First-principles data

the gas-phase ion-pair formation e⁻ + Hf(NMe2) → Hf⁺ + NMe2⁻ + e⁻ was studied in PBE0-D3(BJ)//ωB97X-D3(BJ) (remark: not checked against measurements; an atom's spin-orbit lowering may be too small), where its E<sub>th</sub> (thermochemical, 0 K) equals 10.06 eV.
Within B2GP-PLYP-D3(BJ)//ωB97X-D3(BJ), the SeO<sub>2</sub> + F⁻ channel of DEA to gaseous SeO<sub>2</sub>F (remark: not checked against measurements) is found to have an E<sub>th</sub> (thermochemical, 0 K) of -1.76 eV.
Within ωB97M-V//ωB97X-D3(BJ), the gas-phase ion-pair formation e⁻ + dmap → (CH3)2NCH2CHO⁺ + CH3⁻ + e⁻ (parent molecule: 1-dimethylamino-2-propoxyl radical) (remark: not checked against measurements) is found to have an E<sub>th</sub> (thermochemical, 0 K) of 8.25 eV.
Within r2SCAN-D4//ωB97X-D3(BJ), electron attachment to an isolated AsO<sub>2</sub>(OH) molecule with dissociation into neutral AsO<sub>2</sub> and the OH⁻ anion (remark: not checked against measurements) is found to have an E<sub>th</sub> (thermochemical, 0 K) of 1.37 eV.
Within r2SCAN-D4//ωB97X-D3(BJ), the gas-phase dissociative ionization e⁻ + MoCpBr2 → MoCpBr⁺ + Br + 2 e⁻ (remark: not checked against measurements) is found to have an E<sub>th</sub> (thermochemical, 0 K) of 9.94 eV.
the gas-phase dissociative ionization e⁻ + GaMe(NMe3) → GaMe + NMe3⁺ + 2 e⁻ was studied in PBE0-D3(BJ)//ωB97X-D3(BJ) (remark: not checked against measurements), where its E<sub>th</sub> (thermochemical, 0 K) equals 8.04 eV.
Within r2SCAN-D4//ωB97X-D3(BJ), the gas-phase dissociative electron attachment e⁻ + AlH2(NEtMe2) → AlH2⁻ + NEtMe2 (remark: not checked against measurements) is found to have an E<sub>th</sub> (thermochemical, 0 K) of 0.29 eV.
the gas-phase ion-pair formation e⁻ + WCl2Br3 → WCl2Br2⁺ + Br⁻ + e⁻ was studied in PBE0-D3(BJ)//ωB97X-D3(BJ) (remark: not checked against measurements), where its E<sub>th</sub> (thermochemical, 0 K) equals 6.78 eV.
Within r2SCAN-D4//ωB97X-D3(BJ), the gas-phase dissociative electron attachment e⁻ + GaCl2(dmae) → GaCl(dmae) + Cl⁻ (dmae: 2-dimethylaminoethoxo) (remark: not checked against measurements) is found to have an E<sub>th</sub> (thermochemical, 0 K) of 0.91 eV.
Within ωB97M-V//ωB97X-D3(BJ), the gas-phase dissociative ionization e⁻ + TaF5(py) → TaF4(py)⁺ + F + 2 e⁻ (py: pyridine) (remark: not checked against measurements) is found to have an E<sub>th</sub> (thermochemical, 0 K) of 12.34 eV.
Within B2GP-PLYP-D3(BJ)//ωB97X-D3(BJ), the gas-phase dissociative ionization e⁻ + TaF4(OiPr) → TaF4 + OiPr⁺ (rearranged) + 2 e⁻ (remark: not checked against measurements) is found to have an E<sub>th</sub> (thermochemical, 0 K) of 10.51 eV.
Within ωB97M-V//ωB97X-D3(BJ), the gas-phase dissociative ionization e⁻ + c-C4H2F4 → C4HF4 (SMILES FC1(F)[C]=CC1(F)F) + H⁺ + 2 e⁻ (parent molecule: 3,3,4,4-tetrafluorocyclobutene) is found to have an E<sub>th</sub> (thermochemical, 0 K) of 18.46 eV.
Within B2GP-PLYP-D3(BJ)//ωB97X-D3(BJ), H⁺ fragment ion production via e⁻ + BH(OH)<sub>2</sub> → B(OH)<sub>2</sub> + H⁺ + 2e⁻ in the gas phase (remark: not checked against measurements) is found to have an E<sub>th</sub> (thermochemical, 0 K) of 18.02 eV.
the AsH(SiH<sub>3</sub>) + H⁻ channel of DEA to gaseous AsH<sub>2</sub>(SiH<sub>3</sub>) was studied in B2GP-PLYP-D3(BJ)//ωB97X-D3(BJ) (remark: not checked against measurements), where its E<sub>th</sub> (thermochemical, 0 K) equals 2.51 eV.
Within ωB97M-V//ωB97X-D3(BJ), electron-impact cracking of C<sub>3</sub>F<sub>3</sub> gas to CF<sub>2</sub>⁺ + C<sub>2</sub>F + 2e⁻ (parent molecule: trifluoropropargyl radical) (remark: not checked against measurements) is found to have an E<sub>th</sub> (thermochemical, 0 K) of 15.31 eV.
Within r2SCAN-D4//ωB97X-D3(BJ), the gas-phase EI fragmentation RhClBr<sub>2</sub> + e⁻ → [RhBr<sub>2</sub>]⁺ + Cl + 2e⁻ (remark: not checked against measurements; a ground state's spin is unsure) is found to have an E<sub>th</sub> (thermochemical, 0 K) of 11.78 eV.
the RhCl2⁺ + OH⁻ channel in the electron-impact ion-pair dissociation of gas-phase RhCl2(OH) was studied in r2SCAN-D4//ωB97X-D3(BJ) (remark: not checked against measurements; a ground state's spin is unsure), where its E<sub>th</sub> (thermochemical, 0 K) equals 10.50 eV.
the gas-phase dissociative ionization e⁻ + Fe(C4H6)(CO)2 → Fe(CO)2⁺ + 1,3-C4H6 + 2 e⁻ (ligand: butadiene) was studied in ωB97M-V//ωB97X-D3(BJ) (remark: not checked against measurements; a ground state's spin is unsure), where its E<sub>th</sub> (thermochemical, 0 K) equals 8.22 eV.
Within PBE0-D3(BJ)//ωB97X-D3(BJ), the gas-phase dissociative ionization e⁻ + In(SH) → In⁺ + SH + 2 e⁻ (remark: not checked against measurements) is found to have an E<sub>th</sub> (thermochemical, 0 K) of 9.02 eV.
the SiH(OH)<sub>2</sub> + H⁻ channel of DEA to gaseous SiH<sub>2</sub>(OH)<sub>2</sub> was studied in r2SCAN-D4//ωB97X-D3(BJ) (remark: not checked against measurements), where its E<sub>th</sub> (thermochemical, 0 K) equals 3.12 eV.
the gas-phase dissociative electron attachment e⁻ + Si(OH)(OEt)3 → Si(OEt)3⁻ + OH was studied in B2GP-PLYP-D3(BJ)//ωB97X-D3(BJ) (remark: not checked against measurements), where its E<sub>th</sub> (thermochemical, 0 K) equals 4.48 eV.
Within PBE0-D3(BJ)//ωB97X-D3(BJ), the gas-phase EI fragmentation TeOF<sub>2</sub> + e⁻ → [TeOF]⁺ + F + 2e⁻ (remark: not checked against measurements) is found to have an E<sub>th</sub> (thermochemical, 0 K) of 13.48 eV.
Within B2GP-PLYP-D3(BJ)//ωB97X-D3(BJ), the gas-phase dissociative ionization e⁻ + SiF2(OSiMe3) → SiF2⁺ + OSiMe3 + 2 e⁻ (remark: not checked against measurements) is found to have an E<sub>th</sub> (thermochemical, 0 K) of 14.47 eV.
Within r2SCAN-D4//ωB97X-D3(BJ), F⁺ fragment ion production via e⁻ + SeF<sub>6</sub> → SeF<sub>5</sub> + F⁺ + 2e⁻ in the gas phase (remark: not checked against measurements) is found to have an E<sub>th</sub> (thermochemical, 0 K) of 21.08 eV.
Within PBE0-D3(BJ)//ωB97X-D3(BJ), the gas-phase dissociative ionization e⁻ + MoCpH(CO)3 → MoH(CO)3 + Cp⁺ + 2 e⁻ (remark: not checked against measurements) is found to have an E<sub>th</sub> (thermochemical, 0 K) of 13.19 eV.
the gas-phase ion-pair formation e⁻ + Co(OMe) → Co⁺ + OCH3⁻ + e⁻ was studied in CCSD(T)//ωB97X-D3(BJ) (remark: not checked against measurements; a ground state's spin is unsure), where its E<sub>th</sub> (thermochemical, 0 K) equals 9.08 eV.
the dissociative attachment of a free electron to WCl<sub>2</sub>Br<sub>2</sub> (gas phase, products WClBr<sub>2</sub>⁻ and Cl) was studied in PBE0-D3(BJ)//ωB97X-D3(BJ) (remark: not checked against measurements), where its E<sub>th</sub> (thermochemical, 0 K) equals 1.93 eV.
Within PBE0-D3(BJ)//ωB97X-D3(BJ), the dissociative attachment of a free electron to LaFCl<sub>2</sub> (gas phase, products LaCl<sub>2</sub>⁻ and F) (remark: not checked against measurements) is found to have an E<sub>th</sub> (thermochemical, 0 K) of 5.50 eV.
Within r2SCAN-D4//ωB97X-D3(BJ), the gas-phase ion-pair dissociation e⁻ + SbOCl → SbCl⁺ + O⁻ + e⁻ (remark: not checked against measurements) is found to have an E<sub>th</sub> (thermochemical, 0 K) of 11.50 eV.
Within r2SCAN-D4//ωB97X-D3(BJ), the gas-phase dissociative electron attachment e⁻ + Me2S → SMe⁻ + CH3 (parent molecule: dimethyl sulfide) (remark: not checked against measurements) is found to have an E<sub>th</sub> (thermochemical, 0 K) of 1.15 eV.
the gas-phase ion-pair formation e⁻ + YCl2(OEt) → YCl2⁻ + OEt⁺ (rearranged) + e⁻ was studied in PBE0-D3(BJ)//ωB97X-D3(BJ) (remark: not checked against measurements), where its E<sub>th</sub> (thermochemical, 0 K) equals 9.87 eV.
the gas-phase ion-pair formation e⁻ + TaF(NH2) → TaF⁺ + NH2⁻ + e⁻ was studied in CCSD(T)//ωB97X-D3(BJ) (remark: not checked against measurements; a ground state's spin is unsure), where its E<sub>th</sub> (thermochemical, 0 K) equals 11.41 eV.